{"formula": "amorphous InGaZnO4", "case": "O atom (bonded to 1 In, 1 Ga and 1 Zn; 3.60 Å from the defect) at an O vacancy holding one H (charge +1; as H on metal; the missing O was bonded to 1 In, 1 Ga and 1 Zn; nearest metals Zn at 1.9 Å, Ga at 2.0 Å, In at 2.2 Å, Ga at 2.6 Å and Ga at 2.9 Å)", "xc": "DFT (r2SCAN)", "remark": "such values missed their lab check; a learned potential made the glass", "C_Q (e²qQ/h) of ¹⁷O [MHz]": 3.98, "quadrupole asymmetry parameter η": 0.64}